crystal; case; theory; remark; log10(P in mol/m/s/Pa) for the given cell, dilute-gas regime, 25 °C; log10(P in mol/m/s/Pa) for the given cell, dilute-gas regime, 200 °C; log10(P in mol/m/s/Pa) for the given cell, dilute-gas regime, 400 °C; log10(P in mol/m/s/Pa) for the given cell, dilute-gas regime, 900 °C
SiO₂ (amorphous); one He atom, at one supercell's bottleneck, ringed by 9 Si and 9 O atoms and centred 2.24 Å from the nearest atom of the empty host, with a closest He–O contact of 2.34 Å; transition-state theory on r2SCAN+rVV10; "not checked against measurements; a learned potential made the glass; uncertain by an order of magnitude or more"; -16.8; -15.4; -14.7; -13.9